Computed values

- monoclinic Mg4SiS6 (space group Cc): DFT-r2SCAN bulk modulus 41 GPa
- monoclinic Ce2Ni5B4 (cerium nickel boride) (space group C2/m): DFT-r2SCAN bulk modulus 144 GPa
- triclinic Cu2Te2Se (space group P-1): DFT-r2SCAN bulk modulus 37 GPa
- cubic Sc2Ni intermetallic (space group Fd-3m): DFT-r2SCAN bulk modulus 91 GPa